Simulation summary

PBEsol ΔSCF on r2SCAN geometries gives a Si atom (bonded to 3 O at 1.64 to 1.65 Å and 1 N at 1.67 Å; bonded to the added N; 3.6 Å into the amorphous SiO2 from the electrode's outer plane) at N on O's site (2.1 Å into the amorphous SiO2 from the electrode's outer plane) in a stack of TiN(001)/a-HfO2/a-SiO2/TiN(001) with 1.7 nm⁻² of excess O (remark: atoms' shifts narrowly missed their lab check; one small model of the interface; the stack has a lower, rebuilt form; the oxide's binding energies are probably too high) a core-level Si 2p binding energy (from the Fermi level, calibrated to one measured line) of 101.83 eV. LAK on r2SCAN geometries predicts that an In atom (bonded to 5 O; 3.08 Å from the defect) at an O vacancy (charge +2; the missing O was bonded to 1 In, 1 Ga and 1 Zn; nearest metals Ga at 1.9 Å, Zn at 2.1 Å, In at 3.0 Å, In at 3.1 Å and In at 3.4 Å) in In-Ga-Zn oxide (amorphous, 1:2:1 metal atomic ratio) (remark: such values missed their lab check, which had only other elements; a learned potential made the glass; the structure isn't a minimum in HSE06; includes a lasting rearrangement of the glass; the sign means little, as η is near 1) has a quadrupole coupling C_Q of ¹¹⁵In of -185 MHz.